First-principles data

We ran GGA-PBEsol on C8H6O2 (P21/c) (remark: doubtful: it includes the strain energy of another functional's geometry) and found that its formation energy is -0.14 eV/atom.